Computed values

According to r²SCAN-D4//ωB97X-D3(BJ), the gas-phase dissociation LaH(OiPr)2 → La(OiPr)2 + H (remark: not checked against measurements) has a 0 K bond dissociation energy of 2.66 eV.